Calculated properties

At the rev-vdW-DF2 level, an adlayer of ScCp on Sc/Si-terminated ScSi(010) (axes c < a < b) (1.6 nm² cell) shows a mean net charge per adsorbate from Bader analysis, coverage 4.4 per nm² of 0.09 e.